GdNi₄P₂ (P4₂/mnm) by r²SCAN => largest sphere-integrated spin magnetisation 7.01 μB, average spin splitting within 1 eV below the valence band maximum 0.023 eV, avg. spin splitting (CBM to CBM + 1 eV) 0.034 eV, highest degree of spin polarisation of an electric current 24 %, E(best non-AM order) − E(best AM order) 4.2 meV per magnetic atom
NiSnF6 (C2/m) by r2SCAN+U => largest sphere-integrated spin magnetisation 1.76 μB
ZrTa₂Mn₉ (R3̄m) by r²SCAN => largest sphere-integrated spin magnetisation 3.24 μB
Sr₂NiN₂ (I4/mmm) by r²SCAN => largest sphere-integrated spin magnetisation 1.06 μB
Tl₂MoBr₄Cl₂ (C2/m) by r2SCAN+U+rVV10 => largest sphere-integrated spin magnetisation 1.46 μB
Mn₂Au₈Ga (C2/m) by r²SCAN => largest sphere-integrated spin magnetisation 4.26 μB
LaSc₃ (P6̄m2) by r²SCAN => largest sphere-integrated spin magnetisation 0.36 μB
MnZr(AsO₄)₂ (I4̄m2) by r2SCAN+U => largest sphere-integrated spin magnetisation 4.31 μB
Mn₄NiAl₅ (P4/mmm) by r²SCAN => largest sphere-integrated spin magnetisation 3.14 μB
AgVO(AsO4) (P21/c) by r2SCAN+U => largest sphere-integrated spin magnetisation 0.76 μB, E(best non-AM order) − E(best AM order) -3.3 meV per magnetic atom
TaVS₄ (P2/m) by r2SCAN+rVV10 => largest sphere-integrated spin magnetisation 1.41 μB
MnVCl₄ (Imma) by r2SCAN+U => largest sphere-integrated spin magnetisation 4.50 μB, E(best non-AM order) − E(best AM order) -1.4 meV per magnetic atom
PuMoB₄ (Pbam) by r²SCAN => largest sphere-integrated spin magnetisation 4.34 μB, E(best non-AM order) − E(best AM order) -52 meV per magnetic atom
Gd₂ReC₂ (Pnma) by r²SCAN => largest sphere-integrated spin magnetisation 7.04 μB, E(best non-AM order) − E(best AM order) -22 meV per magnetic atom
RbK2Cu2Cl7 (I4/mmm) by r2SCAN+U+rVV10 => largest sphere-integrated spin magnetisation 0.48 μB
Ba₃Am₂O₇ (I4/mmm) by r²SCAN => largest sphere-integrated spin magnetisation 4.66 μB
BiGaV2S6 (P21/m) by r2SCAN+rVV10 => largest sphere-integrated spin magnetisation 1.72 μB
Cs4CrS4 (P42/nmc) by r2SCAN+rVV10 => largest sphere-integrated spin magnetisation 1.82 μB
MnB₂ (Pmmn) by r²SCAN => largest sphere-integrated spin magnetisation 1.11 μB [experiment: MnB2 (P6/mmm): ordered moment 2.6 μB (for Mn, 77 K)]
K₃NaFe₂O₈ (P3̄m1) by r2SCAN+U => largest sphere-integrated spin magnetisation 1.41 μB
YbNi₄B (P6/mmm) by r²SCAN => largest sphere-integrated spin magnetisation 0.49 μB
In₂UMoO₈ (Cmmm) by r2SCAN+U => largest sphere-integrated spin magnetisation 1.07 μB
CrPd₆Pt₂ (P1̄) by r²SCAN => largest sphere-integrated spin magnetisation 3.14 μB
Li₅RhO₅ (C2/m) by r²SCAN => largest sphere-integrated spin magnetisation 0.95 μB